DFT results

Formula & Symmetry & Method & Lattice parameter along the a axis [angstrom] & Lattice parameter b [angstrom] & Unit-cell parameter c [angstrom] & D$_{calc}$ [g/cc] & Nearest-neighbor distance averaged over all atoms [angstrom] & Mean separation ⟨d⟩ between carbon and its 2 closest neighbors [angstrom] \\
\hline
Na2CN2 & C2/m & DFT-PBEsol & 5.017 & 4.949 & 5.480 & 2.222 & 1.707 & 1.242 \\